Simulation summary

MACE-MPA-0 (machine-learned potential) run on Zn₂GaAl (C2/m, No. 12), at 16 GPa (remark: without LO-TO splitting) finished: highest phonon wavenumber at q = 0 (without LO–TO splitting) = 343 cm^-1
PBEsol+SOC run on KIrS2 (P3m1) finished: calculated energy band gap = 0.95 eV